{"formula": "IGZO", "sg": "P2/m, No. 10", "case": "substitutional lithium on the zinc site complexed with substitutional nitrogen on the oxygen site, with its cations ordered, on the O site with 2 Ga + 2 Zn neighbours at a mean 2.03 Å, net spin 1 μB at charge +1 and 0 μB at charge 0", "xc": "HISS", "remark": "one charge is never the lowest (negative U); such values missed their lab check", "E_em^vert (e⁻ capture, initial q = +1) [eV]": 0.15, "optical ionization energy (vertical) for electron detrapping from charge 0 [eV]": 3.41, "E_em for hole capture at q = 0 (vertical, if radiative) [eV]": 0.63, "vertical photoionization energy for hole emission from charge state +1 [eV]": 3.89}
{"formula": "monoclinic hafnia", "sg": "P2₁/c, No. 14", "case": "substitutional indium on the hafnium site complexed with the hydrogen interstitial, net spin 1 μB at charge -1 and 0 μB at charge -2, in a metastable form at charge -1", "xc": "HISS", "remark": "one charge is never the lowest (negative U); the pair isn't bound at some charges; the host also self-traps holes; such values missed their lab check", "E_em for hole capture at q = -2 (vertical, if radiative) [eV]": 1.62, "vertical photoionization energy for hole emission from charge state -1 [eV]": 5.80}
{"formula": "β-Si3N4", "sg": "P63/m", "case": "Mg on Si's site next to Ti on Si's site, net spin 1 μB at charge +1 and 0 μB at charge 0", "xc": "DFT-r2SCAN", "remark": "the spin is unsure; one charge would lose its carrier to a band; depends on the cell's size; such energies were too low in their lab check", "E_em^vert (e⁻ capture, initial q = +1) [eV]": 4.82, "vertical photoionization energy for hole emission from charge state +1 [eV]": 0.16}
{"formula": "corundum (aluminum oxide)", "case": "aluminum self-interstitial, net spin 1 μB at charge +2 and 0 μB at charge +1", "xc": "DFT-HSE06", "remark": "one charge is never the lowest (negative U); such energies were too low in their lab check", "E_em^vert (e⁻ capture, initial q = +2) [eV]": 0.24, "optical ionization energy (vertical) for electron detrapping from charge +1 [eV]": 3.85, "E_em for hole capture at q = +1 (vertical, if radiative) [eV]": 4.26, "vertical photoionization energy for hole emission from charge state +2 [eV]": 7.88}
{"formula": "4H-silicon carbide", "case": "substitutional arsenic on the silicon site complexed with substitutional phosphorus on the carbon site, on the hexagonal site of C and the quasi-cubic site of Si, net spin 1 μB at charge +1 and 0 μB at charge 0", "xc": "HISS", "remark": "one charge is never the lowest (negative U); the same atoms are lower as another defect; such values missed their lab check", "E_em^vert (e⁻ capture, initial q = +1) [eV]": 0.15, "optical ionization energy (vertical) for electron detrapping from charge 0 [eV]": 1.63, "E_em for hole capture at q = 0 (vertical, if radiative) [eV]": 2.05, "vertical photoionization energy for hole emission from charge state +1 [eV]": 3.53}